reaction 2 Cu(P(CH3)3)(acac)(g) → Cu(s) + Cu(acac)2(g) + 2 P(CH3)3(g), acac: acetylacetonate | ωB97M(2) with measured sublimation enthalpies (remark: the same calculation in ωB97M-V missed its lab check) | reaction enthalpy at 298 K 1.18 eV